First-principles data

RhPtCuS<sub>4</sub> in Imma, 600 K; r2SCAN; frequency at 50% cumulative lattice thermal conductivity 53 cm-1; frequency at 90% cumulative lattice thermal conductivity 98 cm-1
Ge<sub>2</sub>SiAs<sub>3</sub> in C2/m, 600 K; r²SCAN+rVV10; frequency at 50% cumulative lattice thermal conductivity 52 cm-1; frequency at 90% cumulative lattice thermal conductivity 111 cm-1
GeRuS in Pmn2<sub>1</sub>, 600 K; r2SCAN; frequency at 50% cumulative lattice thermal conductivity 77 cm-1; frequency at 90% cumulative lattice thermal conductivity 124 cm-1
OsPr<sub>2</sub>LiO<sub>6</sub> in P2<sub>1</sub>/c, 300 K; r2SCAN; frequency at 50% cumulative lattice thermal conductivity 51 cm-1; frequency at 90% cumulative lattice thermal conductivity 125 cm-1
Bi<sub>2</sub>NdO<sub>4</sub>I in P4/mmm, 300 K; r2SCAN; frequency at 50% cumulative lattice thermal conductivity 61 cm-1; frequency at 90% cumulative lattice thermal conductivity 233 cm-1
U<sub>2</sub>FeS<sub>5</sub> in C2/c, 600 K; r2SCAN; frequency at 50% cumulative lattice thermal conductivity 38 cm-1; frequency at 90% cumulative lattice thermal conductivity 97 cm-1
TaSr<sub>3</sub>As<sub>3</sub>O in Pnma, 600 K; r²SCAN+rVV10; frequency at 50% cumulative lattice thermal conductivity 37 cm-1; frequency at 90% cumulative lattice thermal conductivity 84 cm-1
ScK<sub>3</sub>Si<sub>2</sub>O<sub>7</sub> in P6<sub>3</sub>/mmc, 300 K; r2SCAN; frequency at 50% cumulative lattice thermal conductivity 118 cm-1; frequency at 90% cumulative lattice thermal conductivity 361 cm-1